At the r2SCAN+rVV10 level, a surface Ta atom (bonded to 5 N, and to F of the adsorbate; 0.6 Å below the adsorbate-free surface's top heavy atom; one of 4 alike) beside intact adsorbed MoF6 on adsorbate-free cubic-phase TaN(100) with structural distortion (coverage 0.65 per nm²) (remark: the thin slab distorts; the surface is metastable, as it has a lower form; at best metastable, as a reacted form is lower) shows a shortest Ta-N bond distance of 2.17 angstrom, a max. Ta-N bond distance of 2.31 angstrom and a surface–adsorbate Ta–F bond length of 2.06 angstrom.